Computed values

[SevenNet-0 (machine-learned potential)] Ba2AgAuSb2 (Pc), +1% uniaxial strain along [100], other dimensions held (remark: without LO-TO splitting): highest Γ-point phonon frequency = 130 cm-1
[HSE06+D3(BJ)] InGaSTe (P-3m1), -1% biaxial strain in the (0001) plane: calculated Eg = 0.42 eV